Crystal & System & Theory & Remark & Result \\
\hline
β-Si₃N₄(0001) with 6.0 × 10¹⁴ NH₂/cm² and 6.0 × 10¹⁴ NH/cm² & etch step (*N)2(*NH)Sn(NH2) + HCl(g) → (*N)2(*NH)SnCl + NH3(g) (HCl replacing NH2; Sn in place of the reacting Si atom), lateral cell size: 1.50 nm² & rev-vdW-DF2//r2SCAN+rVV10 & r2SCAN+rVV10 missed its lab check on barriers; a higher saddle may lie on the way; the saddle covers only a later part of the step; the saddle covers only part of the step & ΔE‡_rev (adsorbed products → TS) 0.17 eV \\
an O vacancy near the interface of SiO2 on Si0.5Ge0.5(001) strained to Si & 5.7 Å into the amorphous SiO2 from interface 1, total charge 0, reaction: Si-Si + a free H atom → Si• + H-Si, or a bridge of H & RPBE & one path at one site in one model; not checked against measurements & Ea,rev 1.06 eV \\
amorphous SiO₂ with a surface F coverage of 4.1 nm⁻² & etch step (*O)2SiF2 + HF(g) + H2O(g) → (*O)SiF3 + *OH + H2O(g) (HF breaking the Si-O back bond, with H2O as the proton's relay; once the site has reacted with 1 HF), cleavage of the 1.60 Å bond of the Si initially coordinated by F at 1.56 and 1.57 Å and O at 1.60 and 1.60 Å, cell area 1.45 nm² & r2SCAN+rVV10 & this method missed its lab check on barriers; a barrierless path may exist; a higher saddle may lie on the way; one patch of a glass that a learned potential made; one site of one small amorphous model; the saddle covers only a later part of the step; the saddle covers only part of the step; the surface is metastable, as it has a lower form & ΔE‡_rev (adsorbed products → TS) 0.36 eV \\